DFT results

Q: What does r2SCAN+rVV10 give for TaTi2Se6 (space group C2/m)?
A: The mean distance d_avg of the 6 nearest atoms from the Ta site is 2.581 Å.

Q: What does DFT (PBE) give for ZrTaF6 (space group Fm-3m) (in the ZrVF6 lattice)?
A: The mean distance d_avg of the 6 nearest atoms from the Ta site is 2.026 Å.

Q: What does DFT (PBE) give for Li2Mn3TaO8 (space group C2/m)?
A: The mean distance d_avg of the 6 nearest atoms from the Ta site is 2.011 Å.

Task: estimate the DFT (r2SCAN) result for HfTa3O8 (space group C2/m).
Answer: mean distance d_avg of the 6 nearest atoms from the Ta site 2.047 Å